V4Mn3 (R-3m)
functional: SG4
D(E) averaged from about 0.2 eV below to about 0.2 eV above EF: 0.608 states/eV per atom

α-RuI3 (R-3)
functional: PBEsol+SOC
D(E) averaged from about 0.2 eV below to about 0.2 eV above EF: 1.117 states/eV per atom

La2NiSnO6 (P4/mmm), at 3 GPa
functional: DFT-LDA
D(E) averaged from about 0.2 eV below to about 0.2 eV above EF: 0.149 states/eV per atom
spin polarization P close to the Fermi level: 0.76 %
highest spin moment of any atom: 0.461 μ_B

Au2GaGe2 (Cmc21)
functional: HSEsol
D(E) averaged from about 0.2 eV below to about 0.2 eV above EF: 0.209 states/eV per atom

MnB4 (Immm)
functional: HSE06 hybrid DFT
D(E) averaged from about 0.2 eV below to about 0.2 eV above EF: 0.056 states/eV per atom
spin polarization P close to the Fermi level: -16.92 %
highest spin moment of any atom: 0.816 μ_B

NiRu7 (P-6m2), -1.5% biaxial strain in the (10-10) plane, other dimensions held
functional: r2SCAN meta-GGA
D(E) averaged from about 0.2 eV below to about 0.2 eV above EF: 1.049 states/eV per atom
E(ε) − E(0): 15.67 meV/atom
mean in-plane stress σ∥ (positive = tensile): -12.69 GPa

Mn8Cr (I4/mmm), on the lattice of V8Cr
functional: r2SCAN meta-GGA
remark: doubtful
D(E) averaged from about 0.2 eV below to about 0.2 eV above EF: 0.944 states/eV per atom
spin polarization P close to the Fermi level: -36.39 %
highest spin moment of any atom: 3.359 μ_B

Pd5ZnBi (P4/mmm), +1% biaxial strain in the (001) plane
functional: DFT-LDA
remark: doubtful
D(E) averaged from about 0.2 eV below to about 0.2 eV above EF: 0.580 states/eV per atom

BaIrO2 (Cmcm), +2% biaxial strain in the (010) plane, other dimensions held
functional: HSE12s
D(E) averaged from about 0.2 eV below to about 0.2 eV above EF: 0.373 states/eV per atom
mean in-plane stress σ∥ (positive = tensile): 3.920 GPa

V5RuGe2 (P-4m2)
functional: GGA-PBEsol
D(E) averaged from about 0.2 eV below to about 0.2 eV above EF: 0.546 states/eV per atom
shear modulus (VRH average): 123.1 GPa
Hill-averaged Young's modulus: 311.4 GPa
second-order elastic constant C11: 394.9 GPa
second-order elastic constant C12: 135.0 GPa
second-order elastic constant C13: 122.0 GPa

AuSe2Br6 (P-1), at 1 GPa
functional: r2SCAN+D3(BJ)
D(E) averaged from about 0.2 eV below to about 0.2 eV above EF: 0.315 states/eV per atom

MoN (P63/mmc), -0.5% biaxial strain in the (11-20) plane
functional: r2SCAN+SOC
D(E) averaged from about 0.2 eV below to about 0.2 eV above EF: 0.356 states/eV per atom

Nb3TaMo4 (P4/mmm)
functional: r2SCAN meta-GGA
D(E) averaged from about 0.2 eV below to about 0.2 eV above EF: 0.624 states/eV per atom
shear modulus (VRH average): 77.39 GPa
Hill-averaged Young's modulus: 208.6 GPa
second-order elastic constant C11: 397.5 GPa
second-order elastic constant C12: 145.5 GPa
second-order elastic constant C13: 143.8 GPa

SmCuO3 (Pm-3m)
functional: GGA-PBEsol
D(E) averaged from about 0.2 eV below to about 0.2 eV above EF: 1.464 states/eV per atom
spin polarization P close to the Fermi level: 85.41 %
highest spin moment of any atom: 5.109 μ_B

Ta2Mn3Al (P4/mmm), -3.6% biaxial strain in the (110) plane, other dimensions held
functional: r2SCAN meta-GGA
D(E) averaged from about 0.2 eV below to about 0.2 eV above EF: 0.594 states/eV per atom
spin polarization P close to the Fermi level: -24.32 %
highest spin moment of any atom: 2.193 μ_B

MnFeAl (I4mm)
functional: DFT-LDA
D(E) averaged from about 0.2 eV below to about 0.2 eV above EF: 1.114 states/eV per atom
Fermi-surface average of vF: 1.425 10⁵ m/s
highest spin moment of any atom: 0.000 μ_B

inverse Heusler Fe2CoSi (F-43m), +2% biaxial strain in the (001) plane
functional: DFT-LDA
D(E) averaged from about 0.2 eV below to about 0.2 eV above EF: 0.504 states/eV per atom
Fermi-surface average of vF: 3.461 10⁵ m/s
spin polarization P close to the Fermi level: 6.58 %
highest spin moment of any atom: 2.492 μ_B
spin-orbit-induced magnetic anisotropy energy (positive for an easy axis): -0.011 meV/atom
magnetocrystalline anisotropy energy density (positive for an easy axis): -0.177 MJ/m³

CoCu2Ti4 (R-3m)
functional: HSE06 hybrid DFT
D(E) averaged from about 0.2 eV below to about 0.2 eV above EF: 0.523 states/eV per atom

Ru3Ni2Co2 (R-3m)
functional: r2SCAN meta-GGA
D(E) averaged from about 0.2 eV below to about 0.2 eV above EF: 1.103 states/eV per atom
spin polarization P close to the Fermi level: -45.13 %
highest spin moment of any atom: 1.902 μ_B

Cu4Al5 (P-1)
functional: BEEF-vdW
D(E) averaged from about 0.2 eV below to about 0.2 eV above EF: 0.308 states/eV per atom

Ru2Al3 (I4/mmm), +1.5% uniaxial strain along [100]
functional: DFT-LDA
remark: doubtful: the average over energy may be far from the value at the Fermi level itself, and can even change the other way
D(E) averaged from about 0.2 eV below to about 0.2 eV above EF: 0.259 states/eV per atom

Cd4CuO5 (I4/m)
functional: r2SCAN meta-GGA
D(E) averaged from about 0.2 eV below to about 0.2 eV above EF: 0.100 states/eV per atom
spin polarization P close to the Fermi level: -89.88 %
highest spin moment of any atom: 0.648 μ_B

PtCo2Ge4 (R-3m)
functional: GGA-PBEsol
D(E) averaged from about 0.2 eV below to about 0.2 eV above EF: 0.479 states/eV per atom

hcp Al (P63/mmc), +3.6% shear strain between [0001] and [11-20]
functional: GGA-PBEsol
D(E) averaged from about 0.2 eV below to about 0.2 eV above EF: 0.420 states/eV per atom
Fermi-surface average of vF: 14.50 10⁵ m/s